Computed values

CsBaBiSnTe₅ (space group No. 36) was studied in HSE06 hybrid DFT, where its calculated band gap equals 0.48 eV.

cesium potassium indium phosphide (Cs₂KInP₂) (space group No. 72) was studied in HSE06 hybrid DFT, where its calculated band gap equals 1.66 eV.

Within r2SCAN meta-GGA, KGeH₃ (space group No. 62) is found to have a calculated band gap of 2.92 eV.

Within an optimally tuned hybrid with spin-orbit coupling, dolomite-type SrMg(CO₃)₂ is found to have a calculated band gap of 9.25 eV.

Cs2PtAs2 (space group Cmcm) was studied in HSE06 hybrid DFT, where its calculated band gap equals 1.73 eV.

LiSbO₃ (space group No. 70) was studied in HSE06 hybrid DFT, where its calculated band gap equals 4.79 eV.

Within r2SCAN meta-GGA, barium molybdenum oxide (Ba₃Mo₄O₁₃) (space group No. 139) is found to have a calculated band gap of 0.00 eV.

ordered Mg₀.₈Cd₀.₂Te (space group No. 160) was studied in HSE06 hybrid DFT, where its calculated band gap equals 2.53 eV.

cesium nickel iridium oxide (Cs₄Ni₃IrO₈) (space group No. 38) was studied in r2SCAN meta-GGA, where its calculated band gap equals 0.37 eV.

BiCdO₂Cl (space group No. 11) was studied in HSE06 hybrid DFT, where its calculated band gap equals 4.15 eV.

Within an optimally tuned hybrid with spin-orbit coupling, ordered RbMg₀.₅Hg₀.₅F₃ (space group No. 225) is found to have a calculated band gap of 7.76 eV.

Within r2SCAN+U, mercury chromium fluoride (HgCrF₅) (space group No. 15) is found to have a calculated band gap of 2.28 eV.